{"formula": "F2IK", "sg": "P6_3/mmc", "case": "under biaxial strain of -1.5% in the (10-10) plane", "xc": "WC", "calculated smallest direct gap [eV]": 1.454}
{"formula": "S8ScY3", "sg": "P1", "xc": "PBEsol", "mean electronic relative permittivity": 7.796, "long-wavelength refractive index (mean over directions)": 2.792}
{"formula": "CsFH", "sg": "C2/m", "case": "-0.75% [100] uniaxial strain", "xc": "PBEsol", "lattice constant a [Å]": 5.791, "lattice constant b [Å]": 5.846, "lattice constant c [Å]": 8.546, "density [g/cm³]": 3.727, "mean distance to the nearest neighbour [Å]": 1.988, "shortest distance from H to its first shell of neighbours [Å]": 0.773}
{"formula": "Hf2ZrGa3Al6", "sg": "Fmmm", "case": "-0.8% biaxial strain in the (001) plane", "xc": "PET-MAD-S 1.6 (machine-learned potential)", "remark": "without LO-TO splitting", "top optical phonon [cm⁻¹]": 326}